Computed values

[r²SCAN] NiSc₂ (Fd3̄m): L* = 78, a* value = -2, CIELAB yellow-blue coordinate b* = -3, chroma in the CIE L*a*b* colour space = 4
[r²SCAN] AgCuLa₂ (Pmc2₁): L* = 81, a* value = 1, CIELAB yellow-blue coordinate b* = 10, chroma in the CIE L*a*b* colour space = 10
[r²SCAN] AlCu₂IrSc₄ (R3̄m): L* = 74, a* value = 2, CIELAB yellow-blue coordinate b* = 3, chroma in the CIE L*a*b* colour space = 3
[r²SCAN] Au8In2Sb (C2/m): L* = 88, a* value = -1, CIELAB yellow-blue coordinate b* = 3, chroma in the CIE L*a*b* colour space = 3
[r²SCAN] Cu₃Rh₂Sc₄ (C2/m): L* = 73, a* value = 7, CIELAB yellow-blue coordinate b* = 4, chroma in the CIE L*a*b* colour space = 8
[r²SCAN] CuHfSc₂ (P4/mmm): L* = 76, a* value = 4, CIELAB yellow-blue coordinate b* = 5, chroma in the CIE L*a*b* colour space = 6
[r2SCAN+rVV10] BHf₄Te₅ (C2/m): L* = 65, a* value = 4, CIELAB yellow-blue coordinate b* = 2, chroma in the CIE L*a*b* colour space = 4
[r²SCAN] B2 AuMg (Pm3̄m): L* = 95, a* value = 0.00, CIELAB yellow-blue coordinate b* = 0.00, chroma in the CIE L*a*b* colour space = 0.00
[r2SCAN+rVV10] BiSbSr (Cmcm): L* = 77, a* value = 5, CIELAB yellow-blue coordinate b* = 8, chroma in the CIE L*a*b* colour space = 10
[r²SCAN] Al₄Ca₃Mg₂ (C2/m): L* = 82, a* value = 3, CIELAB yellow-blue coordinate b* = 3, chroma in the CIE L*a*b* colour space = 4
[r²SCAN] BCuNY (P4/nmm): L* = 70, a* value = 10, CIELAB yellow-blue coordinate b* = 25, chroma in the CIE L*a*b* colour space = 27
[r²SCAN] Au₃Zn₅ (Cmmm): L* = 91, a* value = -1, CIELAB yellow-blue coordinate b* = 4, chroma in the CIE L*a*b* colour space = 4
[r²SCAN] N₂TaY (R3̄m): L* = 90, a* value = -2, CIELAB yellow-blue coordinate b* = 11, chroma in the CIE L*a*b* colour space = 12
[r²SCAN] La₂PdPtSi₄ (Amm2): L* = 75, a* value = 2, CIELAB yellow-blue coordinate b* = 4, chroma in the CIE L*a*b* colour space = 5
[r²SCAN] HfPd8In2 (C2/m): L* = 79, a* value = 2, CIELAB yellow-blue coordinate b* = 0.00, chroma in the CIE L*a*b* colour space = 2
[r²SCAN] Mg₂Sc₃Zr (P4/mmm): L* = 78, a* value = 4, CIELAB yellow-blue coordinate b* = 1, chroma in the CIE L*a*b* colour space = 4